BaCo₂Ga₃Al₆ in P6/mmm, no. 191 by DFT (r2SCAN) => n(Ba 5p) per atom summed over filled states 5.9, occupied Ba 5p band center relative to the Fermi level -13.90 eV, n(Co 3d) per atom summed over filled states 8.1, occupied Co 3d band center relative to the Fermi level -2.07 eV, n(Ga 4s) per atom summed over filled states 1.1, occupied Ga 4s band center relative to the Fermi level -6.93 eV